A7 antimony, under an applied pressure of 2 GPa by DFT-PBE (remark: doubtful) => density of states within about 0.2 eV of the Fermi energy 0.082 states/eV per atom
MoTaSe₄, ultrathin sheet, uniaxially strained in-plane by +2%, normal to a shortest lattice vector, remaining dimensions unchanged by SCAN => density of states within about 0.2 eV of the Fermi energy 0.480 states/eV per atom